Computed values

formula & functional & remark & result \\
\hline
F_O in amorphous In-Ga oxide (In:Ga = 1:5) & HISS & a learned potential made the glass; not checked against measurements; a lower hop is often missed; one hop doesn't show how mobile it is & standard deviation over sites of the lowest single-hop barrier for F migration, charge +1 0.69 eV \\
interstitial O in amorphous In-Ga-Zn oxide (In:Ga:Zn = 1:3:6) & HISS & a learned potential made the glass; not checked against measurements; it may sooner change its charge at some sites; a lower hop is often missed & standard deviation over sites of the lowest single-hop barrier (charge -2, the spare oxide ion moves on) 0.40 eV \\
interstitial Cl in amorphous In-Ga-Zn oxide (In:Ga:Zn = 4:2:3) & HSE06 (relaxed in HSE06) & a learned potential made the glass; not checked against measurements; a lower hop is often missed; one hop doesn't show how mobile it is & standard deviation over sites of the lowest single-hop barrier for Cl migration, charge -1 0.31 eV \\
H interstitial in amorphous In-Al-O (In:Al = 2:1) & DFT-r2SCAN & a learned potential made the glass; not checked against measurements & σ over sites of the lowest single-hop barrier, proton hopping to another O, charge +1 0.22 eV \\